Crystal  Symmetry  Method  Result
tetragonal Ti4N5  No. 87  r2SCAN+SOC  E_f -1.7 eV/atom
K3Sc3Se2STe3  Cm  DFT (r2SCAN)  theoretical min. direct gap 1.707 eV